DFT results

Q: What does rev-vdW-DF2 give for the SiI2CH2CHCH2* → CH2CHCH2* + SiI2* reaction on silicon-terminated MnP-type RhSi(011) (axes b < a < c) (remark: the barrier may be far too high, as the path may not begin at the reactant's lowest pose)?
A: The C-Si distance in the transition state (breaking bond) is 2.69 Å, the magnitude of the transition state's imaginary frequency (rigid slab) is 79 cm-1, the net Bader charge on the adsorbate in the transition state is -0.18 e and the zero-point correction to the forward barrier is -0.01 eV.

Task: estimate the rev-vdW-DF2 result for the SiCl2CH2CHCH2* fragmentation step giving CH2CHCH2* + SiCl2* on a CoSi(100) slab with an Co/Si mixed termination.
Answer: C-Si distance in the transition state (breaking bond) 2.50 Å, magnitude of the transition state's imaginary frequency (rigid slab) 140 cm-1, net Bader charge on the adsorbate in the transition state -0.54 e and zero-point correction to the forward barrier -0.03 eV

Task: estimate the rev-vdW-DF2 result for SiF3CH3* dissociation to CH3* and SiF3* on the silicon-terminated hexagonal MoSi2(10-11) surface.
Answer: C-Si distance in the transition state (breaking bond) 2.25 Å, magnitude of the transition state's imaginary frequency (rigid slab) 373 cm-1, net Bader charge on the adsorbate in the transition state -0.33 e and zero-point correction to the forward barrier -0.07 eV

Task: estimate the rev-vdW-DF2 result for the reaction SiCH3* + H* → CH4* + Si* on Ni(111).
Answer: C-Si distance in the transition state (breaking bond) 2.19 Å, C-H distance in the transition state (forming bond) 1.44 Å, magnitude of the transition state's imaginary frequency (rigid slab) 1208 cm-1, net Bader charge on the adsorbate in the transition state 0.57 e and zero-point correction to the forward barrier -0.07 eV

Task: estimate the rev-vdW-DF2 result for the conversion of SiCH3* + H* to CH4* + Si* over IrSi(011) with Si termination (b the shortest axis, c the longest).
Answer: C-Si distance in the transition state (breaking bond) 2.17 Å, C-H distance in the transition state (forming bond) 1.42 Å, magnitude of the transition state's imaginary frequency (rigid slab) 1127 cm-1, net Bader charge on the adsorbate in the transition state 0.53 e and zero-point correction to the forward barrier -0.04 eV

Task: estimate the rev-vdW-DF2 result for the reaction SiCH3(a) → CH3(a) + Si(a) on NbSi2(10-12) (Si termination) (remark: the surface itself rearranges).
Answer: C-Si distance in the transition state (breaking bond) 2.63 Å, magnitude of the transition state's imaginary frequency (rigid slab) 110 cm-1, net Bader charge on the adsorbate in the transition state -0.44 e and zero-point correction to the forward barrier -0.06 eV

Task: estimate the rev-vdW-DF2 result for splitting of SiF2CH3* into co-products CH3* and SiF2* on the (110) face of tungsten.
Answer: C-Si distance in the transition state (breaking bond) 2.32 Å, magnitude of the transition state's imaginary frequency (rigid slab) 124 cm-1, net Bader charge on the adsorbate in the transition state -0.67 e and zero-point correction to the forward barrier -0.06 eV

Q: What does rev-vdW-DF2 give for the decomposition of surface-bound SiH3CH3 to surface-bound CH3 and SiH3 on silicon-terminated tetragonal WSi2(112)?
A: The C-Si distance in the transition state (breaking bond) is 2.21 Å, the magnitude of the transition state's imaginary frequency (rigid slab) is 240 cm-1, the net Bader charge on the adsorbate in the transition state is -0.15 e and the zero-point correction to the forward barrier is -0.03 eV.

Q: What does rev-vdW-DF2 give for SiC* -> C* + Si* on Al-terminated RuAl(100)?
A: The C-Si distance in the transition state (breaking bond) is 2.54 Å, the magnitude of the transition state's imaginary frequency (rigid slab) is 90 cm-1, the net Bader charge on the adsorbate in the transition state is -2.86 e and the zero-point correction to the forward barrier is -0.05 eV.

Q: What does rev-vdW-DF2 give for the bond scission of adsorbed SiClCH3 that gives CH3* and SiCl* on Si-terminated C54-type TiSi2(111)?
A: The C-Si distance in the transition state (breaking bond) is 2.38 Å, the magnitude of the transition state's imaginary frequency (rigid slab) is 233 cm-1, the net Bader charge on the adsorbate in the transition state is -0.56 e and the zero-point correction to the forward barrier is -0.05 eV.

Task: estimate the rev-vdW-DF2 result for the surface reaction SiI2CH3_ads → CH3_ads + SiI2_ads on TaSi2(10-12), Si termination.
Answer: C-Si distance in the transition state (breaking bond) 2.23 Å, magnitude of the transition state's imaginary frequency (rigid slab) 195 cm-1, net Bader charge on the adsorbate in the transition state -0.49 e and zero-point correction to the forward barrier -0.03 eV

Task: estimate the rev-vdW-DF2 result for the reaction SiC* → C* + Si* on Si-terminated NiSi2(111) (remark: the surface itself rearranges).
Answer: C-Si distance in the transition state (breaking bond) 2.56 Å, magnitude of the transition state's imaginary frequency (rigid slab) 128 cm-1, net Bader charge on the adsorbate in the transition state -1.63 e and zero-point correction to the forward barrier -0.02 eV